Simulation summary

orthorhombic CdHgZnTe3 (space group Imm2, orthorhombic), neutral Te self-interstitial, 30-atom supercell, elemental reference states by PBEsol (remark: doubtful: it includes the strain energy of another functional's geometry) -> formation energy E_f 1.05 eV
sinoite (disilicon dinitride oxide), neutral O self-interstitial, 30-atom supercell, elemental reference states by r²SCAN+D3(BJ) (remark: doubtful: it includes the strain energy of another functional's geometry) -> formation energy E_f 1.45 eV